| formula | case | theory | result |
|---|---|---|---|
| the transition state of the gas-phase ligand exchange NbF5 + AlH3 → NbHF4 + AlH2F | singlet path, step 2 of 2 | ωB97X-D3(BJ) | distance between the Al and F atoms that become bonded in the reaction 1.77 angstrom; Mayer bond order of the Al–F bond formed in the reaction 0.69 |
| MoOF$_{4}$ + AlH$_{3}$ → MoH(O)F$_{3}$ + AlH$_{2}$F ligand-exchange transition state in the gas phase | step 2 of 2 on the singlet surface | ωB97X-D3(BJ) | distance between the Al and F atoms that become bonded in the reaction 1.72 angstrom; Mayer bond order of the Al–F bond formed in the reaction 0.79 |
| gaseous AlFBr⁺ | singlet, cation of: bromofluoroaluminium | ωB97X-D3(BJ) | Al–F distance 1.598 angstrom; Al–Br distance 2.131 angstrom; Br-Al-F bond angle 180 degrees |
| post-reaction complex of the ligand exchange InF$_{3}$ + AlH(CH$_{3}$)$_{2}$ → InHF$_{2}$ + Al(CH$_{3}$)$_{2}$F in the gas phase | singlet state | ωB97X-D3(BJ) | distance between the Al and F atoms that become bonded in the reaction 1.82 angstrom; Mayer bond order of the Al–F bond formed in the reaction 0.62 |
| post-reaction complex of the ligand exchange AlF$_{3}$ + Al(CH$_{3}$)$_{2}$Cl → AlClF$_{2}$ + Al(CH$_{3}$)$_{2}$F in the gas phase | singlet state | ωB97X-D3(BJ) | length of the Al–F bond that is cleaved in the reaction 1.78 angstrom; Al–F Mayer BO (bond cleaved in the reaction) 0.68; length of the Al–Cl bond that is cleaved in the reaction 4.22 angstrom; Al–Cl Mayer BO (bond cleaved in the reaction) 0.00; distance between the Al and Cl atoms that become bonded in the reaction 2.07 angstrom; Mayer bond order of the Al–Cl bond formed in the reaction 1.22 |
| intermediate in the gas-phase formation of AlHF$_{2}$ and AlH$_{2}$F from AlF$_{3}$ and AlH$_{3}$ via ligand exchange | singlet, with both the reactant and the product bonds | ωB97X-D3(BJ) | distance between the Al and F atoms that become bonded in the reaction 1.85 angstrom; Mayer bond order of the Al–F bond formed in the reaction 0.54 |
| the reactant complex of the gas-phase protolysis AlF3 + HCOOH → Al(HCOO)F2 + HF | singlet | ωB97X-D3(BJ) | length of the Al–F bond that is cleaved in the reaction 1.71 angstrom; Al–F Mayer BO (bond cleaved in the reaction) 0.86; length of the H–O bond that is cleaved in the reaction 1.01 angstrom; H–O Mayer BO (bond cleaved in the reaction) 0.84; distance between the Al and O atoms that become bonded in the reaction 1.88 angstrom; Mayer bond order of the Al–O bond formed in the reaction 0.61 |
| gaseous AlF2I | - | PBE0-D3(BJ) | central Al to ligand F bond distance 1.633 angstrom; central Al to ligand I bond distance 2.428 angstrom; intrinsic atomic orbital (IAO) charge on the central Al 1.37 e; atoms-in-molecules (AIM) charge of the central Al 2.45 e |
| the reactant complex of the gas-phase ligand exchange PtF6 + AlCl3 → PtClF5 + AlCl2F | triplet | ωB97X-D3(BJ) | distance between the Al and F atoms that become bonded in the reaction 1.78 angstrom; Mayer bond order of the Al–F bond formed in the reaction 0.77 |
| post-reaction complex of the ligand exchange InF$_{3}$ + Al(CH$_{3}$)$_{3}$ → In(CH$_{3}$)F$_{2}$ + Al(CH$_{3}$)$_{2}$F in the gas phase | singlet state | ωB97X-D3(BJ) | distance between the Al and F atoms that become bonded in the reaction 1.82 angstrom; Mayer bond order of the Al–F bond formed in the reaction 0.63 |
| AlF$_{2}$(H$_{2}$O)$_{3}$-F with aqueous solvation | before reaction begins at the bond denoted by the dash | B3LYP-D4/C-PCM | Al-F bond distance (bond to the leaving group) 1.755 angstrom |
| the reactant complex of the gas-phase ligand exchange AlF3 + AlH(CH3)2 → AlHF2 + Al(CH3)2F | singlet | ωB97X-D3(BJ) | distance between the Al and F atoms that become bonded in the reaction 1.84 angstrom; Mayer bond order of the Al–F bond formed in the reaction 0.54 |
| gaseous AlF2(NH2)⁺ | doublet, cation of: amidodifluoroaluminium | ωB97X-D3(BJ) | distance between the central Al atom and a coordinating F atom 1.611 angstrom; Al–N distance 1.940 angstrom; angle subtended at Al by two F atoms 142 degrees; F-Al-N bond angle 109 degrees |
| gaseous AlF(NH2)⁺ | singlet, cation of: amidofluoroaluminium | ωB97X-D3(BJ) | Al–F distance 1.601 angstrom; Al–N distance 1.704 angstrom; F-Al-N bond angle 180 degrees |
| the gas-phase protolysis AlF3 + CH3CH(CH3)OH → Al(CH3CH(CH3)O)F2 + HF | - | ωB97X-D3(BJ) | Al–F interatomic distance for the bond that reacts in the first reactant 1.64 angstrom; Al-F Mayer BO (reacting bond, reactant 1) 1.15; Hirshfeld charge of Al in the first reactant 0.86 e; second reactant's reacting H–O bond length 0.96 angstrom; H-O Mayer BO (reacting bond, reactant 2) 0.98 |
| intermediate in the gas-phase formation of MoH(O)F$_{3}$ and Al(CH$_{3}$)$_{2}$F from MoOF$_{4}$ and AlH(CH$_{3}$)$_{2}$ via ligand exchange | singlet, with both the reactant and the product bonds | ωB97X-V | distance between the Al and F atoms that become bonded in the reaction 1.75 angstrom; Mayer bond order of the Al–F bond formed in the reaction 0.71 |
| initial complex of WOF$_{4}$ with AlH(CH$_{3}$)$_{2}$ on the gas-phase ligand-exchange pathway to WH(O)F$_{3}$ + Al(CH$_{3}$)$_{2}$F | singlet state | ωB97X-D3(BJ) | distance between the Al and F atoms that become bonded in the reaction 3.40 angstrom; Mayer bond order of the Al–F bond formed in the reaction 0.00 |
| post-reaction complex of the ligand exchange TiF$_{4}$ + Al(CH$_{3}$)$_{3}$ → Ti(CH$_{3}$)F$_{3}$ + Al(CH$_{3}$)$_{2}$F in the gas phase | singlet state | ωB97X-D3(BJ) | distance between the Al and F atoms that become bonded in the reaction 1.81 angstrom; Mayer bond order of the Al–F bond formed in the reaction 0.59 |
| the transition state of the gas-phase ligand exchange TiF4 + AlH3 → TiHF3 + AlH2F | singlet path, step 2 of 2 | ωB97X-D3(BJ) | distance between the Al and F atoms that become bonded in the reaction 1.67 angstrom; Mayer bond order of the Al–F bond formed in the reaction 1.02 |
| the product complex of the gas-phase ligand exchange MoF5 + AlCl3 → MoClF4 + AlCl2F | doublet | ωB97X-V | distance between the Al and F atoms that become bonded in the reaction 1.79 angstrom; Mayer bond order of the Al–F bond formed in the reaction 0.66 |
| post-reaction complex of the ligand exchange AlF$_{3}$ + AlI$_{3}$ → AlF$_{2}$I + AlFI$_{2}$ in the gas phase | singlet state | ωB97X-D3(BJ) | distance between the Al and F atoms that become bonded in the reaction 1.82 angstrom; Mayer bond order of the Al–F bond formed in the reaction 0.60 |